Relaxed structures from a DFT study of a free-standing (110) film of 12 cation layers cut from tetragonal (P42/nmc) ZrO2; indexed on a 3.6 × 3.6 × 5.2 Å cell, bare

They can include metastable forms, forms that only their symmetry keeps from distorting, and reference structures, such as a clean host or a free molecule. Many lattices were held, and may come from another functional. Learned potentials proposed many of the starting structures, and made any amorphous part.

A film (48 O and 24 Zr atoms), relaxed in r2SCAN+rVV10:
72
Lattice="5.0837 0 0 0 5.2038 0 0 0 45.2" pbc="T T F"
O 1.552 4.113 6.996
O 4.332 1.569 7.323
Zr 2.772 2.83 7.911
Zr 0.412 0.166 8.148
O 4.005 4.13 8.688
O 1.979 1.286 9.072
O 1.612 3.826 9.59
O 4.728 0.952 10.094
Zr 3.076 4.988 10.518
Zr 0.827 2.383 10.883
O 4.285 3.565 11.299
O 2.399 1.294 11.845
O 1.936 3.958 12.189
O 0.069 1.683 12.803
Zr 3.469 2.833 13.159
Zr 1.255 0.219 13.56
O 4.659 4.296 13.91
O 2.816 1.33 14.539
O 2.326 3.86 14.812
O 0.501 0.889 15.487
Zr 3.878 4.983 15.801
Zr 1.674 2.386 16.211
O 5.05 3.482 16.525
O 3.234 1.268 17.2
O 2.732 3.948 17.444
O 0.928 1.738 18.147
Zr 4.289 2.822 18.439
Zr 2.088 0.218 18.854
O 0.365 4.344 19.145
O 3.649 1.339 19.848
O 3.141 3.859 20.078
O 1.347 0.852 20.793
Zr 4.701 4.983 21.075
Zr 2.501 2.383 21.49
O 0.771 3.451 21.772
O 4.062 1.257 22.486
O 3.553 3.942 22.714
O 1.759 1.748 23.429
Zr 0.029 2.817 23.71
Zr 2.913 0.216 24.126
O 1.184 4.348 24.407
O 4.473 1.341 25.122
O 3.965 3.86 25.352
O 2.165 0.856 26.056
Zr 0.442 4.982 26.347
Zr 3.325 2.378 26.761
O 1.603 3.462 27.053
O 4.882 1.253 27.756
O 4.381 3.933 28
O 2.565 1.719 28.676
Zr 0.858 2.815 28.989
Zr 3.737 0.219 29.399
O 2.03 4.313 29.713
O 0.205 1.342 30.388
O 4.799 3.872 30.661
O 2.956 0.907 31.29
Zr 1.276 4.984 31.64
Zr 4.146 2.37 32.041
O 2.462 3.52 32.397
O 0.595 1.246 33.011
O 0.133 3.91 33.355
O 3.33 1.64 33.901
Zr 1.705 2.822 34.317
Zr 4.54 0.217 34.682
O 2.887 4.253 35.106
O 0.919 1.38 35.61
O 0.552 3.92 36.128
O 3.61 1.076 36.512
Zr 2.119 5.04 37.052
Zr 4.842 2.376 37.289
O 3.284 3.638 37.877
O 0.979 1.093 38.204

A film (48 O and 24 Zr atoms), relaxed in r2SCAN+rVV10:
72
Lattice="5.0837 0 0 0 5.2038 0 0 0 44.6" pbc="T T F"
O 3.697 0.482 7.015
O 1.138 3.209 7.17
Zr 4.933 1.757 7.915
Zr 2.417 4.454 8.076
O 3.721 3.069 8.777
O 1.291 0.778 8.993
O 3.857 0.599 9.624
O 1.431 3.53 9.863
Zr 2.745 2.067 10.535
Zr 0.209 4.852 10.799
O 3.935 3.411 11.506
O 1.317 1.156 11.752
O 3.865 0.919 12.205
O 1.171 3.885 12.493
Zr 4.925 2.439 13.191
Zr 2.412 0.008 13.453
O 3.814 3.782 14.317
O 1.271 1.514 14.418
O 3.776 1.222 14.758
O 1.419 4.181 15.024
Zr 5.067 0.102 15.907
Zr 2.57 2.664 15.922
O 3.853 4.115 17.031
O 1.358 1.097 17.064
O 3.858 1.531 17.28
O 1.415 3.639 17.436
Zr 0.052 2.585 18.496
Zr 2.583 5.2 18.461
O 1.361 1.544 19.689
O 3.859 3.673 19.677
O 3.875 1.039 19.78
O 1.368 4.193 19.865
Zr 0.05 0.014 21.05
Zr 2.601 2.617 21.003
O 1.334 1.053 22.304
O 3.886 1.588 22.269
O 1.344 3.616 22.33
O 3.876 4.151 22.294
Zr 2.592 5.19 23.549
Zr 0.06 2.587 23.596
O 3.911 1.011 24.734
O 1.335 4.165 24.819
O 1.318 1.531 24.921
O 3.904 3.66 24.908
Zr 0.043 0.005 26.137
Zr 2.596 2.619 26.102
O 3.961 1.567 27.162
O 1.32 3.674 27.319
O 3.903 4.108 27.534
O 1.314 1.09 27.568
Zr 0.032 2.542 28.676
Zr 2.529 5.104 28.691
O 3.965 1.024 29.574
O 1.238 3.984 29.841
O 3.818 3.691 30.18
O 1.277 1.425 30.282
Zr 4.959 5.198 31.144
Zr 2.387 2.768 31.408
O 3.717 1.322 32.104
O 1.328 4.29 32.395
O 3.864 4.051 32.846
O 1.401 1.799 33.096
Zr 2.758 0.357 33.799
Zr 0.21 3.145 34.064
O 3.981 1.68 34.734
O 1.321 4.614 34.976
O 3.838 4.433 35.605
O 1.183 2.145 35.824
Zr 4.962 0.76 36.524
Zr 2.395 3.458 36.686
O 3.684 2.005 37.427
O 1.159 4.733 37.585
